DFT results

| formula | symmetry | case | method | remark | result |
|---|---|---|---|---|---|
| hexagonal CsV3O12Se2(10-10) | P63, No. 173 | top layer O, then half a plane of O, half a plane of O and CsVSe | r2SCAN | - | energy of occupied surface states above the valence band maximum 0.57 eV; offset of the empty surface band minimum below the bulk CBM 0.94 eV; isotropic part of the surface stress tensor (positive for tension) 0.3 N/m |
| C12H12HoNaO12 | C2221 | (110) surface, ending in 2 H (out of H2O) over O (out of H2O) and H | r²SCAN+rVV10 | - | specific surface energy 0.29 J/m^2 |
| Cs2Li3GaO4 | Ibam | (001) surface, ending in half a plane of Cs over 2 O | r2SCAN | - | specific surface energy 0.27 J/m^2 |
| K5AgO2S | P4/mmm | Sr on Ag's site, in the growth that favours it most | r²SCAN+rVV10 with HSE06 band edges | - | defect formation energy ΔH_D,q (q = +1, E_F = E_V) 0.09 eV; defect formation energy ΔH_D,q (q = 0, E_F = E_V) 2.00 eV; defect formation energy ΔH_D,q (q = -1, E_F = E_V) 4.97 eV |
| monoclinic Ba2GeSe2S2(001) | P21/m, No. 11 | top layer Ba, then S | r²SCAN+rVV10 | - | specific surface energy 0.47 J/m^2 |
| tetragonal Cu2SrBaS2F2(100) | P4mm, No. 99 | top layer BaCuSF, then SrCuSF, from the bulk band edges | r2SCAN | - | ionisation energy 2.92 eV |
| Ba2LaTaO6 | P21/c | self-trapped hole | r2SCAN | - | E_ST 0.67 eV; level energy relative to the VBM (E − E_VBM) 2.05 eV; lattice distortion energy 1.38 eV |
| monoclinic YOF(111) | P21/c, No. 14 | top layer F, then O, from the bulk band edges | r2SCAN | - | ionisation energy 6.61 eV |
| KMgP3O9 | P-6c2 | Ba on K's site | HSE06 | - | transition level (-/+) above E_v 5.52 eV; transition level (-/+) below E_c 1.50 eV |
| rhombohedral Sr7HfB6O18 | R-3, No. 148 | N_O center, site 18f at 0.04 0.16 0.38 | DD-RSH-CAM | - | donor level (0/+) above E_v 2.04 eV; donor level (0/+) below E_c 6.25 eV; acceptor level (-/0) above E_v 3.95 eV; acceptor level (-/0) below E_c 4.33 eV |
| α-Al2O3 | R-3c | Si on Al's site next to Zr on Al's site | HSE06 | some electrons of Si_Al–Zr_Al(-4) may be the host's own | μ_spin(q = -4) 0 Bohr magnetons |
| ZrCoBi | F-43m | (111) surface, ending in Zr over Co, from the bulk band edges | HSE06 | - | electron affinity (EA) 2.63 eV |